DFT results

Within HSE06, pyrite-type RhS2 is found to have a calculated band gap Eg of 0.00 eV. Within r2SCAN, HfNi2ZnAl4 [I4/mmm] is found to have an absorption cross section per particle volume (C_abs/V) for a small sphere immersed in water, 400 to 700 nm of 13 μm²/μm³ and an absorption cross section per particle volume (C_abs/V) for a small sphere immersed in water, 700 to 1350 nm of 6.7 μm²/μm³.